Simulation summary

Crystal  Space group  Case  Theory  Result
1T-hafnium(IV) sulfide  -  [112̄0] axis strained by +1.5%, remaining dimensions unchanged  DFT (LDA)  calculated direct band gap 1.710 eV
GaAlP2  P2/m  -  DFT-PBEsol  heat of formation -0.3 eV atom⁻¹